Within r²SCAN+rVV10, orthorhombic antimony oxysulfide (Sb₂OS₂) (space group Cmc2₁) is found to have a hole effective mass along b of 0.28 m_e, a hole effective mass along [100] of 0.49 m_e and a hole effective mass along c of 0.86 m_e.

tetragonal C₈H₆ClNO₃ (space group P4₃) was studied in r²SCAN+rVV10, where its in-plane (ab) hole effective mass equals 5.2 m_e and its hole effective mass along c equals 4.6 m_e.

Within DFT (r2SCAN), monoclinic sodium beryllium fluoroborate (NaBe₂(BO₃)F₂) (space group C2) is found to have a hole effective mass along c of 2.3 m_e and a hole effective mass along b of 4.1 m_e.

Within r²SCAN+rVV10, NpBr4 (space group C2/m) is found to have an effective hole mass along a direction 17° from the a axis of 3.1 m_e, a hole effective mass at 17° from the normal to the ab plane of 4.0 m_e and a hole effective mass along b of 5.8 m_e.

Within DFT (r2SCAN), LiYb4AuO8 (space group Cmmm) is found to have a hole effective mass along [100] of 2.0 m_e and a hole effective mass along c of 2.0 m_e.

rhombohedral Rb₄NiAs₂ (space group R3̄m) was studied in r²SCAN+rVV10, where its in-plane (ab) hole effective mass equals 3.9 m_e and its hole effective mass along c equals 17 m_e.

Within r²SCAN+U, AgMnVCl6 (space group P-31c) is found to have an in-plane (ab) hole effective mass of 2.1 m_e and a hole effective mass along c of 1.0 m_e.

Within r²SCAN+U, tetragonal chromium ferrite (Fe₂CrO₄) (space group P4₁) is found to have a hole effective mass along c of 16 m_e.

monoclinic Cu₂HfS₃ (space group P2₁/m) was studied in DFT (r2SCAN), where its hole effective mass along b equals 0.34 m_e, its hole effective mass at 2° from [101] equals 0.93 m_e and its effective hole mass along a direction 26° from the a axis equals 2.9 m_e.

Within r²SCAN+U+rVV10, triclinic FeH₂C₈O₈F₁₂ (space group P1̄) is found to have a hole effective mass along [100] of 31 m_e.

monoclinic C₁₀H₈I₂N₂O₂Pb (space group C2/c) was studied in r²SCAN+rVV10, where its hole effective mass mh* at 3° from [001] equals 4.8 m_e and its hole effective mass along b equals 22 m_e.

tetragonal SrRuO₄ (space group I4₁/a) was studied in DFT (r2SCAN), where its in-plane (ab) hole effective mass equals 16 m_e and its hole effective mass along c equals 4.8 m_e.

orthorhombic C₄H₄N₂ (space group Pna2₁) was studied in r²SCAN+rVV10, where its hole effective mass along b equals 7.5 m_e, its hole effective mass along [100] equals 7.5 m_e and its hole effective mass along c equals 18 m_e.

rhombohedral Th₃AsN₃ (space group R3̄) was studied in DFT (r2SCAN), where its in-plane (ab) hole effective mass equals 2.8 m_e and its hole effective mass along c equals 1.0 m_e.

Within DFT (r2SCAN), tetragonal Ti₂RuPdSb₂ (space group I4̄2d) is found to have an in-plane (ab) hole effective mass of 0.97 m_e and a hole effective mass along c of 0.94 m_e.

trigonal KInNbCl₆ (space group P3̄1c) was studied in r²SCAN+rVV10, where its in-plane (ab) hole effective mass equals 1.9 m_e.

Within r²SCAN+rVV10, triclinic CaAsSe₃ (space group P1) is found to have a hole effective mass at 14° from [11̄1] of 0.69 m_e, a hole effective mass at 7° from [011] of 0.91 m_e and a hole effective mass at 2° from [110] of 3.9 m_e.

Within r²SCAN+rVV10, triclinic C₁₄H₁₄N₂O (space group P1̄) is found to have a hole effective mass at 10° from [11̄0] of 1.4 m_e and a hole effective mass at 16° from [110] of 3.3 m_e.

Within r²SCAN+U, monoclinic KFeMo₂O₈ (space group C2/c) is found to have a hole effective mass along [100] of 3.9 m_e and a hole effective mass along b of 9.1 m_e.

orthorhombic ordered Ba₀.₅Sr₀.₅ZrO₃ (space group Cmmm) was studied in DFT (r2SCAN), where its hole effective mass along c equals 1.4 m_e, its hole effective mass along b equals 1.9 m_e and its hole effective mass along [100] equals 4.4 m_e.

trigonal CsDySnI₆ (space group P312) was studied in r²SCAN+rVV10, where its in-plane (ab) hole effective mass equals 3.2 m_e and its hole effective mass along c equals 5.2 m_e.

monoclinic C₁₂H₈N₄O₁₄Pr₂ (space group C2/c) was studied in r²SCAN+rVV10, where its hole effective mass mh* at 6° from [001] equals 2.5 m_e, its hole effective mass along b equals 4.4 m_e and its hole effective mass at 6° from the a* axis equals 10 m_e.

hexagonal Rb₃Ti₃P₇S₂₅ (space group P6₃) was studied in r²SCAN+rVV10, where its in-plane (ab) hole effective mass equals 42 m_e and its hole effective mass along c equals 1.4 m_e.

Within r²SCAN+rVV10, tetragonal Rb₂TeBr₂Cl₄ (space group I4/m) is found to have an in-plane (ab) hole effective mass of 2.9 m_e and a hole effective mass along c of 0.72 m_e.

Ba2UAs3 (space group C2/m) was studied in r²SCAN+rVV10, where its hole effective mass at 4° from [101̄] equals 1.5 m_e, its hole effective mass at 3° from [101] equals 2.3 m_e and its hole effective mass along b equals 3.5 m_e.

monoclinic ordered TlIn₀.₅Ga₀.₅I₂ (space group P2/m) was studied in r²SCAN+rVV10, where its hole effective mass along b equals 0.28 m_e, its hole effective mass mh* at 2° from [001] equals 0.30 m_e and its hole effective mass at 2° from the a* axis equals 0.33 m_e.

orthorhombic Na₂ThBr₆ (space group Pnnm) was studied in r²SCAN+rVV10, where its hole effective mass along c equals 2.5 m_e, its hole effective mass along b equals 7.2 m_e and its hole effective mass along [100] equals 7.7 m_e.

CdInBr3 (space group Pnma) was studied in r²SCAN+rVV10, where its hole effective mass along [100] equals 0.72 m_e, its hole effective mass along b equals 1.2 m_e and its hole effective mass along c equals 5.8 m_e.

Within r²SCAN+U, orthorhombic RaMn₂O₃ (space group Immm) is found to have a hole effective mass along [100] of 0.70 m_e, a hole effective mass along b of 3.9 m_e and a hole effective mass along c of 20 m_e.

orthorhombic MgTlSb (space group Pnma) was studied in r²SCAN+rVV10, where its hole effective mass along b equals 0.40 m_e, its hole effective mass along [100] equals 0.60 m_e and its hole effective mass along c equals 1.3 m_e.

Within r²SCAN+rVV10, monoclinic C₄HBr₂NO₂ (space group P2₁/c) is found to have a hole effective mass along c of 1.4 m_e, a hole effective mass along b of 3.6 m_e and a hole effective mass perpendicular to the bc plane of 11 m_e.

Within r²SCAN+rVV10, monoclinic CsSrVS₄ (space group P2₁/m) is found to have a hole effective mass along b of 0.56 m_e, an effective hole mass along a direction 3° from the a axis of 3.5 m_e and a hole effective mass at 3° from the normal to the ab plane of 30 m_e.